Computed values

- H-covered In0.5Ga0.5P(001)-2×2, band of the symmetric P-H stretch of PH2 bonded to P (one mode per cell) at the reacting site after the step PH3(g) + H* → PH2* + H2(g) (at a surface P atom; with one H on each dimer), 1.3 nm² per periodic cell: rev-vdW-DF2 (remark: not checked against measurements; the product may have lower forms) out-of-plane IR intensity per cell 8.6 km/mol
- Si(001) with an overlayer of SiO2, O atom (bonded to 1 P at 1.61 Å and 1 Si at 1.62 Å with an angle of 143°; bonded to the added P; 4.2 Å into the amorphous SiO2 from the interface) at a Si dangling bond (backed by three O) with P in place of the Si (charge 0; 3.1 Å into the amorphous SiO2 from the interface) in a stack: PBEsol ΔSCF on HSE06 geometries (remark: atoms' shifts narrowly missed their lab check; one small model of the interface) O 1s core-level shift relative to the same atom in the defect-free structure 0.08 eV, O 1s initial-state shift referenced to the same atom without the defect 0.35 eV, final-state term of ΔE_B(O 1s) relative to the same atom in the defect-free model -0.27 eV